First-principles data

With HSEsol, we obtain for a (010)-cut slab of BeZnS$_{2}$ (approximately 12 Å in thickness, {10-10}-oriented in the parent hexagonal frame, selenium in place of the outermost sulfur) a valence band maximum below the vacuum level of 6.25 eV.